r2SCAN+rVV10 gives hydroxylated monoclinic HfO2(-111) with 2.3 × 10¹⁴ terminal and 2.3 × 10¹⁴ bridging OH cm⁻², after adsorbing 3.1 × 10¹⁴ HF cm⁻² (1.31 nm^2 surface supercell) a ⟨q_Bader⟩ before modification, surface O sites taking up 1 added H of -1.28 e, a q_O from Bader analysis, averaged over surface O with 1 bonded added H, after modification of -1.28 e, an average initial length of the O–Hf back bonds left unbroken by the modification, for surface O atoms that bond to 1 added H of 2.169 Å and an average backbond length to Hf after the modification for surface O bound to 1 of the added H (intact backbonds only) of 2.282 Å.
r2SCAN+rVV10 gives a rearranged form of amorphous SiO2 with OH, after adsorbing 5.5 HF per nm² (1.45 nm² cell) (remark: a rebuilt layer, which a real surface needn't reach; one patch of a glass that a learned potential made) a ⟨q_Bader⟩ before modification, surface O sites taking up 1 added H of -1.58 e, a q_O from Bader analysis, averaged over surface O with 1 bonded added H, after modification of -1.38 e, an average initial length of the O–Si back bonds left unbroken by the modification, for surface O atoms that bond to 1 added H of 1.624 Å and an average backbond length to Si after the modification for surface O bound to 1 of the added H (intact backbonds only) of 1.617 Å.
r2SCAN+rVV10 predicts that the hydroxylated anatase TiO2(001) surface bearing 4.7 terminal OH/nm², after 4.7 OH/nm² were substituted by Cl (1.28 nm^2 surface supercell) has a ⟨q_Bader⟩ before modification, surface Ti sites taking up 1 added Cl of 2.31 e, a q_Ti from Bader analysis, averaged over surface Ti with 1 bonded added Cl, after modification of 2.27 e, an average initial length of the Ti–O back bonds left unbroken by the modification, for surface Ti atoms that bond to 1 added Cl of 1.925 Å and an average backbond length to O after the modification for surface Ti bound to 1 of the added Cl (intact backbonds only) of 1.932 Å.
r2SCAN+rVV10 predicts that the AlN(10-10) surface carrying 13.0 adsorbed chlorine atoms per nm², with no adsorbates beforehand (0.93 nm^2 surface supercell) (remark: a rebuilt layer, which a real surface needn't reach) has a ⟨q_Bader⟩ before modification, surface Al sites taking up 1 added Cl of 2.47 e, a q_Al from Bader analysis, averaged over surface Al with 1 bonded added Cl, after modification of 2.49 e, an average initial length of the Al–N back bonds left unbroken by the modification, for surface Al atoms that bond to 1 added Cl of 1.857 Å and an average backbond length to N after the modification for surface Al bound to 1 of the added Cl (intact backbonds only) of 1.870 Å.
r2SCAN+rVV10 gives initially clean bixbyite In2O3(111) with 6.8 O atoms per nm² each replaced by 2 Cl (1.78 nm^2 surface supercell) (remark: a rebuilt layer, which a real surface needn't reach) a ⟨q_Bader⟩ before modification, surface In sites taking up 3 added Cl of 1.92 e, a q_In from Bader analysis, averaged over surface In with 3 bonded added Cl, after modification of 1.86 e, an average initial length of the In–O back bonds left unbroken by the modification, for surface In atoms that bond to 3 added Cl of 2.219 Å and an average backbond length to O after the modification for surface In bound to 3 of the added Cl (intact backbonds only) of 2.150 Å.
r2SCAN+rVV10 predicts that originally adsorbate-free amorphous InGaZnO4 following an uptake of 6.0 HF per nm² (1.16 nm^2 surface supercell) (remark: a rebuilt layer, which a real surface needn't reach; one patch of a glass that a learned potential made) has a ⟨q_Bader⟩ before modification, surface Zn sites taking up 1 added F of 1.28 e, a q_Zn from Bader analysis, averaged over surface Zn with 1 bonded added F, after modification of 1.38 e, an average initial length of the Zn–O back bonds left unbroken by the modification, for surface Zn atoms that bond to 1 added F of 1.988 Å and an average backbond length to O after the modification for surface Zn bound to 1 of the added F (intact backbonds only) of 2.018 Å.
r2SCAN+rVV10 gives initially bare β-Si3N4(10-10), after adsorbing 0.8 HCl per nm² (1.32 nm² cell) (remark: a rebuilt layer, which a real surface needn't reach) a ⟨q_Bader⟩ before modification, surface Si sites taking up 1 added Cl of 3.12 e, a q_Si from Bader analysis, averaged over surface Si with 1 bonded added Cl, after modification of 3.19 e, an average initial length of the Si–N back bonds left unbroken by the modification, for surface Si atoms that bond to 1 added Cl of 1.644 Å and an average backbond length to N after the modification for surface Si bound to 1 of the added Cl (intact backbonds only) of 1.719 Å.
r2SCAN+rVV10 predicts that Si(100)-(2×1):Cl (one Cl on each dimer atom) with 0.8 Cl per nm² replaced by F (1.18 nm^2 surface supercell) has a ⟨q_Bader⟩ before modification, surface Si sites taking up 1 added F of 0.74 e, a q_Si from Bader analysis, averaged over surface Si with 1 bonded added F, after modification of 0.90 e, a mean interatomic distance, prior to modification, along the Si–Si back bonds that stay intact, for surface Si binding 1 added F of 2.377 Å and a mean bond distance from surface Si carrying 1 added F to its back-bonded Si neighbours, intact bonds, after modification of 2.377 Å.
r2SCAN+rVV10 gives hydroxylated monoclinic ZrO2(-111) with 4.5 μ-OH per nm², after adsorbing 1.5 HF/nm² (1.33 nm^2 surface supercell) (remark: a rebuilt layer, which a real surface needn't reach) a ⟨q_Bader⟩ before modification, surface O sites taking up 1 added H of -1.26 e, a q_O from Bader analysis, averaged over surface O with 1 bonded added H, after modification of -1.23 e, an average initial length of the O–Zr back bonds left unbroken by the modification, for surface O atoms that bond to 1 added H of 2.366 Å and an average backbond length to Zr after the modification for surface O bound to 1 of the added H (intact backbonds only) of 2.308 Å.
r2SCAN+rVV10 predicts that initially unpassivated aluminum (111) surface with bromine adsorbed to an areal density of 10.9 atoms/nm² (0.83 nm^2 surface supercell) (remark: a rebuilt layer, which a real surface needn't reach) has a mean Bader charge of lifted surface Al bonded to 4 Br from the added atoms, before modification of 0.01 e and a mean Bader charge of lifted surface Al bonded to 4 Br from the added atoms, after modification of 2.37 e.
r2SCAN+rVV10 gives the initially bare (0001) surface of α-Al2O3 after O → 2 Cl exchange at 7.3 O sites per nm² (1.37 nm^2 surface supercell) (remark: a rebuilt layer, which a real surface needn't reach) a mean Bader charge of lifted surface Al bonded to 4 Cl from the added atoms, before modification of 2.57 e and a mean Bader charge of lifted surface Al bonded to 4 Cl from the added atoms, after modification of 2.47 e.